Calculations on the dissociative attachment process e + SeOF4 → F + SeOF3⁻ in the gas phase with PBE0-D3(BJ)//ωB97X-D3(BJ) (remark: not checked against measurements) yield a 0 K thermochemical limit for the reaction of -2.07 eV. With PBE0-D3(BJ)//ωB97X-D3(BJ), we obtain for the gas-phase dissociative electron attachment e⁻ + Ir(MeCp)(chd) → Ir(MeCp)⁻ + chd (chd: 1,3-cyclohexadiene) (remark: not checked against measurements) a 0 K thermochemical limit for the reaction of 3.87 eV. With CCSD(T)//ωB97X-D3(BJ), we obtain for O⁻ production by DEA to gas-phase MoOCl2 with MoCl2 as the neutral fragment (remark: not checked against measurements; some of this molecule's thresholds have a large triples correction) a 0 K thermochemical limit for the reaction of 5.40 eV. With PBE0-D3(BJ)//ωB97X-D3(BJ), we obtain for the gas-phase dissociative electron attachment e⁻ + Rh(C5Me5)(CO) → Rh(CO)⁻ + C5Me5 (remark: not checked against measurements; a ground state's spin is unsure) a 0 K thermochemical limit for the reaction of 1.66 eV. With r2SCAN-D4//ωB97X-D3(BJ), we obtain for the gas-phase dissociative electron attachment e⁻ + GaMe2(PH3) → GaMe(PH3)⁻ + CH3 (remark: not checked against measurements; a structure keeps a stray imaginary mode) a 0 K thermochemical limit for the reaction of 1.43 eV. With CCSD(T)//ωB97X-D3(BJ), we obtain for the gas-phase ion-pair formation e⁻ + CH3CHFCH3 → CH3CFCH3⁺ + H⁻ + e⁻ (parent molecule: 2-fluoropropane) (remark: not checked against measurements) a 0 K thermochemical limit for the reaction of 10.58 eV. With ωB97M-V//ωB97X-D3(BJ), we obtain for the gas-phase dissociative electron attachment e⁻ + BMe3(NMe3) → BMe2(NMe3) + CH3⁻ (remark: not checked against measurements) a 0 K thermochemical limit for the reaction of 4.09 eV. Calculations on the gas-phase dissociative ionization e⁻ + Rh(C5Me5)(cod) → Rh(cod) + C5Me5⁺ + 2 e⁻ (cod: 1,5-cyclooctadiene) with B2GP-PLYP-D3(BJ)//ωB97X-D3(BJ) (remark: not checked against measurements) yield a 0 K thermochemical limit for the reaction of 11.17 eV. Calculations on the gas-phase electron-impact dissociative ionization HOBr + e⁻ → H⁺ + BrO + 2e⁻ with PBE0-D3(BJ)//ωB97X-D3(BJ) (remark: not checked against measurements) yield a 0 K thermochemical limit for the reaction of 17.57 eV. With B2GP-PLYP-D3(BJ)//ωB97X-D3(BJ), we obtain for F⁻ production by DEA to gas-phase CF2Cl2 with CFCl2 as the neutral fragment (remark: not checked against measurements) a 0 K thermochemical limit for the reaction of 1.42 eV. Calculations on Br⁻ production by DEA to gas-phase PtBr(CO) with Pt(CO) as the neutral fragment with B2GP-PLYP-D3(BJ)//ωB97X-D3(BJ) (remark: not checked against measurements; includes a large, rough spin-orbit shift) yield a 0 K thermochemical limit for the reaction of -0.73 eV. With ωB97M-V//ωB97X-D3(BJ), we obtain for the gas-phase dissociative electron attachment e⁻ + SiH2(nBu) → SiH2 + nBu⁻ (remark: not checked against measurements) a 0 K thermochemical limit for the reaction of 2.53 eV.